Simulation summary

the reaction TiF2* → TiF* + F* on Si-terminated C49-TiSi2(021) (axes a < c < b) / harmonic transition-state theory on r2SCAN+rVV10//rev-vdW-DF2 (remark: the same calculation in rev-vdW-DF2 missed its lab check on barriers; the surface itself rearranges) / log10 of the forward rate coefficient in s⁻¹ at 200 °C: 7.1 / log10 of the forward rate coefficient in s⁻¹ at 300 °C: 8.2 / log10 of the forward rate coefficient in s⁻¹ at 400 °C: 8.9
hydroxylated α-quartz SiO2(0001) with 9.7 geminal silanols per nm², etch step (*O)2Si(OH)2 + H2O(g) → (*O)Si(OH)3 + *OH (H2O breaking the Si-O back bond), 1.44 nm² supercell / RPBE//r2SCAN+rVV10 (remark: not checked against measurements) / binding energy of the reactant on the surface before reaction (negative if bound): -0.22 eV / reaction energy relative to the separated reactants: 0.65 eV / energy change of reaction from isolated reactants to product, best site found: 0.50 eV
splitting of SiCl3OH* into SiCl3* and OH* on the tetragonal MoSi2(112) surface with silicon as the outermost layer / harmonic transition-state theory on r2SCAN+rVV10//rev-vdW-DF2 (remark: the same calculation in rev-vdW-DF2 missed its lab check on barriers) / log10 of the forward rate coefficient in s⁻¹ at 200 °C: 1.9 / log10 of the forward rate coefficient in s⁻¹ at 300 °C: 3.6 / log10 of the forward rate coefficient in s⁻¹ at 400 °C: 4.8 / log10 k_b (s⁻¹ per site, unit coverages) at 300 °C: -5.7 / log10 of the reactive sticking coefficient at 300 °C: -8.5
decomposition of *CH2C to *CH2 and *C over CsCl-type RuSi(110) with mixed Ru/Si termination / harmonic transition-state theory on optB88-vdW//rev-vdW-DF2 (remark: the same calculation in rev-vdW-DF2 missed its lab check on barriers) / log10 of the forward rate coefficient in s⁻¹ at 200 °C: -10.0 / log10 of the forward rate coefficient in s⁻¹ at 300 °C: -6.0 / log10 of the forward rate coefficient in s⁻¹ at 400 °C: -3.1 / log10 k_b (s⁻¹ per site, unit coverages) at 300 °C: 4.7
F⁻ + GeF(OH)⁺ ion-pair channel of gas-phase GeF2(OH) under electron impact / PBE0-D3(BJ)//ωB97X-D3(BJ) (remark: not checked against measurements) / thermodynamic threshold (T = 0 K): 10.18 eV
the gas-phase dissociation RuCp(SiH3)(CO)2 → Ru(SiH3)(CO)2 + Cp / PBE0-D3(BJ)//ωB97X-D3(BJ) (remark: not checked against measurements) / D_0: 4.54 eV
wurtzite ZnO, pair made of a Zn vacancy defect and a substitutional Mg impurity at the Zn site, charge 0, spin 1, about C1 symmetry, nucleus: Zn with 4 O at 1.94 to 2.01 Å, 2.01 Å from the atom with the most spin / r2SCAN on HSE06 geometries (remark: the isotropic part lacks core polarization) / isotropic hyperfine coupling constant of ⁶⁷Zn: -9.74 MHz / axial hyperfine parameter b(⁶⁷Zn) (where A∥ = a + 2b): -1.08 MHz
amorphous In-Ga mixed oxide with a molar In-to-Ga ratio of 1:2, In atom (neighbours O at 2.11, 2.16, 2.19, 2.19, 2.20 and 2.27 Å; nearest metal Ga at 3.12 Å; 2.08 Å from the defect) at an O vacancy (charge +2; the missing O was bonded to 2 In and 2 Ga; nearest metals In at 2.1 Å, Ga at 2.4 Å, Ga at 2.5 Å, In at 2.5 Å and Ga at 3.6 Å) / r2SCAN ΔSCF (remark: not checked against measurements; a learned potential made the glass; without the cell's charged background, about 0.2 eV higher per unit of positive charge) / In 3d XPS binding energy shift vs. the mean over In atoms in the defect-free film: -0.05 eV
gas-phase dissociative electron attachment e⁻ + SnEtCl → SnEt + Cl⁻ / r2SCAN-D4//ωB97X-D3(BJ) (remark: not checked against measurements) / thermodynamic threshold (T = 0 K): 0.45 eV
Al3Sc in Pm-3m, H migration by the interstitial mechanism / RPBE on rescaled r2SCAN geometries (remark: not checked against measurements) / activation barrier for 3D migration neglecting zero-point vibrational energy: 0.14 eV / migration energy E_m for three-dimensional diffusion including r2SCAN ZPE: 0.13 eV
β-Si3N4(0001) with 6.0 NH2 and 6.0 NH per nm², band of the rock of NH2 bonded to Si (mixed with the rock of CH3 bonded to Si; one mode per cell) at the reacting site after the step N-H* + SiMe3Cl → N-SiMe3* + HCl, 1.5 nm² cell / r2SCAN+rVV10 (remark: the product may have lower forms) / weight of the assigned motion in the band: 47 %
AlN (amorphous), reaction Al-N + H2O → Al-OH + H-N of one molecule with one Al-N bond, avg. over 2 typical bond sites / PBE0-D3(BJ) on r2SCAN+rVV10 geometries (remark: the same calculation in r2SCAN+rVV10 missed its lab check on reaction energies; a learned potential made the glass; the search is unsure in glasses with a metal; many such bonds gave no path; at some sites the attacked bond doesn't fully break) / ΔE_rxn (vs. free molecule + empty glass, negative = favourable): 0.82 eV
gaseous thiophene / ωB97M-V//ωB97X-D3(BJ) / energy change of the cation on relaxation from the neutral geometry: -0.22 eV
beta-SiC, substitutional B impurity at the C site, 3C polytype, charge 0, spin 1/2, about C1 symmetry, nucleus: Si with 3 C at 1.88 to 1.91 Å and 1 B at 1.93 Å, 1.93 Å from the atom with the most spin / DD-PBE0 on HSE06 geometries / Voronoi spin population of the atom: 0.016 electrons
dissociation of adsorbed CO2 into adsorbed CO and O on O-precovered Ru(0001) (11.8 O atoms per nm²), supercell area of 1.02 nm² / r2SCAN+rVV10//rev-vdW-DF2 (remark: not checked against measurements) / reaction energy relative to isolated adsorbed species, without coadsorbate interactions: -0.26 eV
monolayer WS2 on a polar monolayer of α-In2Se3-type Al2Se3, 2×2 on √3×√3 cells, rotated by 30°, the polar layer strained to fit, the polar layer's dipole away from WS2, which lies on its sixfold side / HSE06 on r2SCAN+rVV10 geometries (remark: not checked against measurements) / VBM energy difference ΔE_VBM (WS2 minus polar layer): 0.801 eV / vacuum-aligned VBM of WS2 (vacuum taken below the polar layer): -4.088 eV / conduction band offset ΔE_c (WS2 minus polar layer): 0.919 eV / E_C of WS2 relative to E_vac on the polar-layer side of the stack: -1.758 eV
amorphous HfO2 with 6.7 OH per nm², reaction OH* + PhPO3H2 → C6H6O3P* + H2O (with further changes of bonds; PhPO3H2 = phenylphosphonic acid), 1.19 nm² cell, gas at 10 Pa / transition-state theory on optB88-vdW//r2SCAN+rVV10 (remark: r2SCAN+rVV10 missed its lab check on sticking probabilities; one patch of a glass that a learned potential made; other bonds change too; with estimated vibrations) / log10 of the net turnover frequency in s⁻¹ at 150 °C, neglecting competing reactions: 4.3 / log10 of the net turnover frequency in s⁻¹ at 250 °C, neglecting competing reactions: 4.3 / log10 of the net turnover frequency in s⁻¹ at 350 °C, neglecting competing reactions: 4.2 / log10 of the net turnover frequency in s⁻¹ at 450 °C, neglecting competing reactions: 4.2
freestanding ZrO2 membrane with (110) faces and 8 cation layers, derived from the monoclinic P21/c polymorph, ε_xx = ε_yy = +3%, clean slab / r2SCAN+rVV10 (remark: this method missed its lab check) / deviation of the cation interplanar spacing d_1,2 from its bulk value (planes indexed from the surface, averaged over the two film surfaces): -19.2 % / deviation of the cation interplanar spacing d_2,3 from its bulk value (planes indexed from the surface, averaged over the two film surfaces): 8.6 % / deviation of the cation interplanar spacing d_3,4 from its bulk value (planes indexed from the surface, averaged over the two film surfaces): -6.8 % / deviation of the cation interplanar spacing d_4,5 from its bulk value (planes indexed from the surface, averaged over the two film surfaces): 3.8 %
gaseous PMe2Ph⁺, doublet, cation of: dimethyl(phenyl)phosphine / ωB97X-D3(BJ) / ZPE correction: 4.581 eV
cyclo[CH(O)CH2CH2CHCHCH2CH2CH]_ad + O_ad → cyclo[CCH2CH2CHCH(O)CH2CH2CH]_ad + OH_ad on the (211) surface of Ir / RPBE//rev-vdW-DF2 (remark: a lower path, on which other bonds change too, may exist) / activation barrier with respect to the separately adsorbed reactants: 1.66 eV
Ag in Fm-3m, unsupported nanowire of diameter 1.31 nm with its axis along [111], made, resolved by projection on spheres around the atoms, axial current, 300 K, 55 atoms in the 1D unit cell / r2SCAN (remark: the k-mesh may miscount a channel) / fraction of the ballistic conductance carried by undercoordinated atoms: 64.0 %
the gas-phase reaction Nb(NtBu)(OEt)3 → Nb(NtBu)(OEt)2 + OEt / a collision-limit estimate on ωB97M-V//PBE0-D3(BJ) (remark: not checked against measurements) / upper limit of log10 k∞ (k∞ in s⁻¹) at 200 °C: -27.4 / upper limit of log10 k∞ (k∞ in s⁻¹) at 300 °C: -19.0 / upper limit of log10 k∞ (k∞ in s⁻¹) at 400 °C: -13.0
CpAl(N(CH3)2)2 on Al/Ir-terminated IrAl(110) / optB88-vdW//rev-vdW-DF2 (remark: the same calculation in rev-vdW-DF2 missed its lab check) / formation energy relative to gas-phase Al(N(CH3)2)2Cp: -3.38 eV / E_f (vs. Al(s), CH4(g), NH3(g), H2(g)): 5.54 eV
ZnF2(110) with one added ZnF2 unit, reaction Zn* + 2 F* + CH4(g) → ZnF(CH3)(g) + HF(g) at the added Zn atom (originally bonded to 5 F), 1.65 nm² cell / r2SCAN+rVV10 (remark: this method missed its lab check on which materials etch) / overall energy of reaction per atom etched: 3.18 eV
an isolated pair of neutral Ca and Cd atoms, lowest electronic state found, spin-unrestricted / scalar-relativistic MP2 (remark: unlike r2SCAN's) / net number of unpaired electrons at 2.2 Å: 0.00 / net number of unpaired electrons at 2.4 Å: 0.00
amorphous InGaZnO4 with a low mass density of 5.53 g cm⁻³, O atom (bonded to 1 In, 1 Ga and 1 Zn at 1.82 to 2.18 Å), defect-free quenched configuration #8 / r2SCAN (remark: such values missed their lab check; a learned potential made the glass) / ¹⁷O NMR quadrupolar coupling parameter C_Q: 4.43 MHz / asymmetry parameter η of the electric field gradient tensor: 0.27
aqueous cleavage of the Si-C bond of Si(OH)3-CH2OH (a cluster model of a low-k film, as made or after a plasma) by OH⁻, explicit solvation by 3 further H2O, 1 mol dm⁻³ etchant, by an associative mechanism / B3LYP-D4/C-PCM (remark: this method missed its lab check) / G(top) − G(bottom) at 25 °C for the two points that set the ωB97M-V barrier: 138.9 kJ mol⁻¹
(Mg, Si)-codoped w-AlN with Mg on 8.33% and Si on 8.33% of cation sites, (0001) film, ε_xx = ε_yy = -3%, single SQS cell (Al40Mg4Si4N48) / LDA (remark: not checked against measurements) / a: 3.001 Å / lattice constant c: 5.041 Å
an O vacancy with added H near the interface of amorphous SiO2 on amorphous InGaZnO4 (model 2), 1.7 Å into the amorphous SiO2 from interface 1 / HSE06 (remark: one site in one model; a metastable level; the passivant doesn't stay bonded at the defect; a nearby site is lower; a lower state of another sort isn't counted; includes a wider rearrangement of the stack; its depth differs with its charge; this method missed its lab check) / +1/-1 CTL referenced to the VBM of amorphous InGaZnO4: 2.51 eV
cleavage of the Si–O bond by aqueous OH⁻ in the Si(OH)3-OSi(OH)3 cluster model of SiO2, explicit solvation by 6 further H2O, 1 mol dm⁻³ etchant, by an associative mechanism / ωB97M-V/C-PCM//B3LYP-D4 (remark: this method missed its lab check; in ωB97M-V/SMD it lies below a neighboring minimum, so is no barrier from that side) / Gibbs free energy of TS2 (2 H transfers) relative to the separated reactants at 25 °C: 20.7 kJ mol⁻¹
third intermediate in the aqueous cleavage of the Si-N bond of Si(NH2)3-NH2 (a cluster model of silicon nitride) by water (helped by H3PO4), 3 further explicit waters, etchant at 1 mol/L, associative path; at this point: adduct / B3LYP-D4/C-PCM / length of the Si–N bond to the leaving group: 1.977 Å / d(Si–O) of the new bond: 1.677 Å / ∠(new bond, bond to LG): 91 deg
gas-phase ion-pair formation e⁻ + SiMeBr2 → SiBr2⁻ + CH3⁺ + e⁻ / PBE0-D3(BJ)//ωB97X-D3(BJ) (remark: not checked against measurements) / thermodynamic threshold (T = 0 K): 10.62 eV